{"compound": "otherwise H-passivated Ge(001)-2×1 surface", "system": "reaction CH3* + H* → CH4(g) (recombinative desorption) at facing atoms of two dimer rows (Ge-CH3 and Sn-H), 2.56 nm² surface cell", "method": "transition-state theory on HSE06-D3(BJ)//r²SCAN+rVV10", "remark": "r2SCAN+rVV10 missed its lab check on barriers", "base-10 logarithm of the barrier-crossing rate constant in s⁻¹ at 300 °C": -5.9, "base-10 logarithm of the barrier-crossing rate constant in s⁻¹ at 400 °C": -3.0, "base-10 logarithm of the barrier-crossing rate constant in s⁻¹ at 500 °C": -0.9}
{"compound": "Re adatom on Fe(100)", "method": "transition-state theory on r²SCAN+rVV10 with RPBE's prefactor", "remark": "this method missed its lab check on barriers", "jump rate per path along the easiest diffusion direction at 25 °C [s⁻¹]": 1.5e-05, "jump rate per path along the easiest diffusion direction at 100 °C [s⁻¹]": 0.041, "jump rate per path along the easiest diffusion direction at 250 °C [s⁻¹]": 320, "jump rate per path along the easiest diffusion direction at 400 °C [s⁻¹]": 47000}
{"compound": "MgZn7Se8", "space_group": "F-43m", "system": "Cu_Zn defect, ordered alloy, Wyckoff position 4b, coordinated by 4 Se at an average distance of 2.47 Å", "method": "r²SCAN with HSE06 band edges + a polaron self-interaction correction", "remark": "less sure for a partly filled d or f shell; the host's gap may be too narrow; this method missed its lab check", "acceptor ionization energy (0/-) [eV]": 1.22, "(0/-) acceptor level below the conduction band [eV]": 1.28}
{"compound": "vacancy-compensated In-doped Pca2₁ ZrO2, In on 6.25% of cation sites and vacancies on 1.56% of O sites", "system": "(111) film with εxx = εyy = +2% in the film plane, one Zr30In2O63 SQS supercell, homogeneous reversal via space group Pbcm, O atoms traversing the cation planes", "method": "LDA", "remark": "the same calculation in r2SCAN+rVV10 missed its lab check; real films switch at far lower fields", "Ec,int from the path's maximum slope, forward direction [MV/cm]": 16.5, "intrinsic switching field from the maximum slope of the energy path, backward [MV/cm]": 17.8}
{"compound": "α-cristobalite SiO2(101) with 4.9 single silanols per nm²", "system": "reaction Zn-O-H* + GaMe3 → Zn-O-GaMe2* + CH4 (next cycle's ligand exchange; following O-H* + ZnMe2 → O-ZnMe* + CH4 and then O-ZnMe* + H2O → O-Zn(OH)* + CH4; the grafted Zn is bonded to one O and one OH of the surface), 1.63 nm² cell", "method": "transition-state theory on HSE06-D3(BJ)//r²SCAN+rVV10 with a ωB97M-V cluster correction", "remark": "r2SCAN+rVV10 missed its lab check on barriers; a higher saddle may lie on the way; a lower path may exist", "log10(r/s⁻¹) per free site from the gas at 1 Torr and 200 °C": -1.7, "log10(r/s⁻¹) per free site from the gas at 1 Torr and 300 °C": -1.3, "log10(r/s⁻¹) per free site from the gas at 1 Torr and 400 °C": -1.0, "lg(k/s⁻¹) for passage over the barrier from the adsorbed state at 100 °C": -4.5, "lg(k/s⁻¹) for passage over the barrier from the adsorbed state at 200 °C": -0.9, "lg(k/s⁻¹) for passage over the barrier from the adsorbed state at 300 °C": 1.4}
{"compound": "SiH2Cl2* → SiH2Cl* + Cl* on the Si-terminated CoSi2(111) surface with 0.7 iPr-DAD/nm² preadsorbed", "system": "1.49 nm² cell, iPr-dad: 1,4-diisopropyl-1,4-diazabutadiene", "method": "harmonic transition-state theory on rev-vdW-DF2", "remark": "this method missed its lab check on clean surfaces' barriers", "log10 of the rate constant of the forward reaction in s⁻¹ at 200 °C": 6.0, "log10 of the rate constant of the forward reaction in s⁻¹ at 300 °C": 7.0, "log10 of the rate constant of the forward reaction in s⁻¹ at 400 °C": 7.7, "log10(k_rev/s⁻¹) at 300 °C, per site at unit coverages": -0.4, "log10 of the reactive sticking coefficient at 300 °C, neglecting site blocking by the layer": -5.1}
{"compound": "rhombohedral perovskite LaAlO3", "system": "N_O–Si_Al, charge-state-specific ground-state geometry", "method": "HSE06", "remark": "rough, as the host's stress is far from linear; not checked against measurements", "algebraically smallest eigenvalue of Pij, the elastic dipole tensor, in the +4 charge state with EF at the valence-band edge (positive if the crystal expands) [eV]": 6.8, "middle eigenvalue of the elastic dipole tensor, charge state +4, EF at the valence band maximum (positive for lattice expansion) [eV]": 17.2, "maximum eigenvalue of the elastic dipole tensor Pij for q = +4 and EF = E_VBM (positive = expansive) [eV]": 33.1}
{"compound": "Ti_S defect in a free-standing 1T-HfS2 monolayer", "method": "HSE06", "remark": "such values missed their lab check", "(2+/+) double donor level above the valence band [eV]": 1.25, "(2+/+) double donor level below the conduction band [eV]": 0.94, "charge-state transition energy E(+2/+1) on the absolute vacuum scale [eV]": -5.81, "(-/2-) double acceptor level above the valence band [eV]": 2.68, "(-/2-) double acceptor level below the conduction band [eV]": -0.50, "charge-state transition energy E(-1/-2) on the absolute vacuum scale [eV]": -4.38}
{"compound": "WSi2", "space_group": "I4/mmm", "system": "free-standing 1.14 nm thick (110) film, 5 atomic layers, with 5.6 N atoms/nm² adsorbed in an ordered layer on the top face, 300 K, current along [1-10]", "method": "PBEsol + non-self-consistent spin-orbit coupling on rescaled r²SCAN geometries", "remark": "not checked against measurements", "width-normalized ballistic conductance at ΔEF = -0.2 eV [G₀/nm]": 5.97, "width-normalized ballistic conductance at ΔEF = -0.1 eV [G₀/nm]": 5.90, "width-normalized ballistic conductance at ΔEF = +0.1 eV [G₀/nm]": 6.42, "width-normalized ballistic conductance at ΔEF = +0.2 eV [G₀/nm]": 5.18}
{"compound": "R3m-structured InGaZnO4 with 4.9×10²⁰ Zr atoms per cubic centimeter in place of 4% of its Zn atoms", "system": "crystalline, Ga and Zn in distinct layers, ordered neutral dopants, lattice constants fixed at pristine r2SCAN values, SOC neglected", "method": "TASK on r²SCAN geometries", "remark": "the same calculation in HSE06 missed its lab check", "BM shift (undoped host, RBA, same electron density n) [eV]": 1.058, "rigid-band conductivity effective mass of the pure host at the same free-electron density [m_0]": 0.424, "unscreened intraband plasma energy ħω_p of the dopant-free host with the Fermi level rigidly shifted to the same electron density [eV]": 1.79}
{"compound": "unsupported 6-cation-layer Hf0.5Zr0.5O2 (111) slab cleaved from the monoclinic P21/c phase", "system": "Hf and Zr in alternate planes, bare, doped with 1 Si for Hf per 49 Å² cell, dopants in the second cation layer", "method": "r²SCAN+rVV10", "remark": "not checked against measurements", "ECN_av(Si)": 4.0, "mean silicon bond length ⟨d⟩ [Å]": 1.655, "average Bader charge on the silicon atoms [e]": 3.20, "mean per-bond change in bond vector at large distances from the dopants [Å]": 0.03}
{"compound": "V", "space_group": "Im-3m", "system": "boron interstitial migration", "method": "RPBE + harmonic transition-state theory on rescaled r²SCAN geometries and vibrations", "remark": "the same calculation in r2SCAN missed its lab check on diffusivities; run without spin, though r2SCAN would give the crystal moments", "log10 of the diffusion coefficient in m²/s at 100 °C": -13.9, "log10 of the diffusion coefficient in m²/s at 400 °C": -10.5, "log10 of the diffusion coefficient in m²/s at 800 °C": -8.8, "activation energy for diffusion from the Arrhenius slope at 400 °C [eV]": 0.58, "log10 of the diffusion pre-exponential factor D0 (m²/s) at 400 °C": -6.1}